Computed values

Calculations on MoOCl4 adsorbed on a full inhibitor layer of acetic acid (bound by AcOH + OH* → C2H3O2* + H2O; 3.4 per nm²) on amorphous SiO2 with 4.1 OH per nm² (1.45 nm² cell) with r2SCAN+rVV10 (remark: not checked against measurements; one patch of a glass that a learned potential made; the slab has a lower form) yield a molecular adsorption energy (negative if bound) of -1.01 eV.
Calculations on Mo(CO)6 adsorbed on a full inhibitor layer of hexafluoroacetylacetone (enol) (bound by Hhfac + OH* → C5HO2F6* + H2O; 2.7 per nm²), less one molecule per cell, on a-Al2O3 with a surface OH coverage of 7.2 per nm² (1.11 nm² of surface per supercell) with ωB97M-V//r2SCAN+rVV10 (remark: not checked against measurements; one patch of a glass that a learned potential made; the slab has a lower form) yield a molecular adsorption energy (negative if bound) of -0.59 eV.
Calculations on HfCl4 adsorbed on a full inhibitor layer of pentanenitrile (bound by BuCN → C5H8N* + ½ H2; 2.7 per nm²) on bare (110) face of tungsten (1.48 nm² of surface per supercell) with optB88-vdW//r2SCAN+rVV10 (remark: not checked against measurements; it binds more strongly between the inhibitors) yield a molecular adsorption energy (negative if bound) of -0.63 eV.
Calculations on tetrakis(dimethylamido)hafnium adsorbed on a full inhibitor layer of 1,2,4-triazole (bound by triazole → C2H3N3*; 3.8 per nm²) on bare Ru(0001) (1.57 nm² cell) with optB88-vdW//r2SCAN+rVV10 (remark: not checked against measurements) yield a molecular adsorption energy (negative if bound) of -1.04 eV.
With HSE06-D3(BJ)//r2SCAN+rVV10, we obtain for HfI4 adsorbed on a full inhibitor layer of bis(dimethylamino)dimethylsilane (bound by SiMe2(NMe2)2 + H* → SiC4H12N* + C2H7N; 1.7 per nm²) on a-HfO2 with a surface OH coverage of 6.7 per nm² (1.19 nm² of surface per supercell) (remark: not checked against measurements; one patch of a glass that a learned potential made) a molecular adsorption energy (negative if bound) of -0.98 eV.
With r2SCAN+rVV10, we obtain for bis(cyclopentadienyl)dihydridomolybdenum adsorbed on amorphous TiO2 with 4.1 OH per nm² (1.46 nm² cell) (remark: not checked against measurements; one patch of a glass that a learned potential made) a molecular adsorption energy (negative if bound) of -1.33 eV.
Calculations on dicarbonyl(methylcyclopentadienyl)(nitrosyl)molybdenum adsorbed on H-passivated Si(100)-2×1 with each dimer atom bonded to one H (1.18 nm² of surface per supercell) with ωB97M-V//r2SCAN+rVV10 (remark: not checked against measurements) yield a molecular adsorption energy (negative if bound) of -0.71 eV.
Calculations on 3-hexyne adsorbed on bare (0001) face of cobalt (0.84 nm² of surface per supercell) with rev-vdW-DF2//r2SCAN+rVV10 (remark: this method missed its lab check on desorption) yield a molecular adsorption energy (negative if bound) of -2.91 eV.
With HSE06-D3(BJ)//r2SCAN+rVV10, we obtain for bis(ethylcyclopentadienyl)ruthenium adsorbed on a full inhibitor layer of ethanol (bound by EtOH + OH* → C2H5O* + H2O; 4.7 per nm²) on a-Ta2O5 with a surface OH coverage of 4.7 per nm² (1.27 nm² of surface per supercell) (remark: not checked against measurements; one patch of a glass that a learned potential made; the slab has a lower form) a molecular adsorption energy (negative if bound) of -0.69 eV.
Calculations on MoCl5 adsorbed on a full inhibitor layer of CF3C2H4SH (bound by CF3C2H4SH + NH2* → C3H4SF3* + NH3; 3.4 per nm²) on amorphous Si3N4 with 4.3×10¹⁴ cm⁻² NH2 and 4.3×10¹⁴ cm⁻² NH (1.16 nm² of surface per supercell) with r2SCAN+rVV10 (remark: not checked against measurements; one patch of a glass that a learned potential made; the slab has a lower form) yield a molecular adsorption energy (negative if bound) of -0.67 eV.
Calculations on RuO4 adsorbed on a full inhibitor layer of 2,2,6,6-tetramethyl-3,5-heptanedione (enol) (bound by Hthd → C11H19O2* + ½ H2; 1.3 per nm²) on bare (111) face of copper (1.48 nm² of surface per supercell) with r2SCAN+rVV10 (remark: not checked against measurements; the inhibitors move aside, over an unknown barrier) yield a molecular adsorption energy (negative if bound) of -4.10 eV.
Calculations on tetrakis(dimethylamido)hafnium adsorbed on a full inhibitor layer of bis(dimethylamino)dimethylsilane (bound by SiMe2(NMe2)2 + H* → SiC4H12N* + C2H7N; 1.4 per nm²) on Cu2O(100) with 5.6 bridging OH per nm² (a model of copper's native oxide) (1.43 nm² cell) with rev-vdW-DF2//r2SCAN+rVV10 (remark: not checked against measurements) yield a molecular adsorption energy (negative if bound) of -0.74 eV.
Calculations on RuO4 adsorbed on hydroxylated m-ZrO2(-111) with 4.5 bridging OH/nm² (1.33 nm² of surface per supercell) with optB88-vdW//r2SCAN+rVV10 (remark: not checked against measurements; includes a rearrangement of the surface) yield a molecular adsorption energy (negative if bound) of -1.22 eV.
Calculations on tetrakis(dimethylamido)hafnium adsorbed on a full inhibitor layer of ethanol (bound by EtOH + OH* → C2H5O* + H2O; 3.4 per nm²), less one molecule per cell, on amorphous MoO3 with an OH density of 4.1 nm⁻², as a model of native Mo oxide (1.46 nm² of surface per supercell) with HSE06-D3(BJ)//r2SCAN+rVV10 (remark: not checked against measurements; a structure isn't fully relaxed; one patch of a glass that a learned potential made) yield a molecular adsorption energy (negative if bound) of -2.26 eV.
Calculations on (1-ethyl-1,4-cyclohexadiene)(ethylbenzene)ruthenium adsorbed on a full inhibitor layer of aniline (bound by aniline → C6H6N* + ½ H2; 4.5 per nm²), less one molecule per cell, on clean TiN(100) (1.78 nm² of surface per supercell) with rev-vdW-DF2//r2SCAN+rVV10 (remark: not checked against measurements; its electronic state is in doubt) yield a molecular adsorption energy (negative if bound) of -0.76 eV.
With optB88-vdW//r2SCAN+rVV10, we obtain for Mo(CO)6 adsorbed on a full inhibitor layer of ethanethiol (bound by EtSH → C2H5S* + ½ H2; 5.9 per nm²) on bare (110) face of molybdenum (1.54 nm² of surface per supercell) (remark: not checked against measurements) a molecular adsorption energy (negative if bound) of -0.57 eV.
Calculations on tetrakis(dimethylamido)hafnium adsorbed on a full inhibitor layer of butanethiol (bound by BuSH → C4H9S* + ½ H2; 5.4 per nm²), less one molecule per cell, on bare (111) face of platinum (1.67 nm² of surface per supercell) with r2SCAN+rVV10 (remark: not checked against measurements) yield a molecular adsorption energy (negative if bound) of -0.76 eV.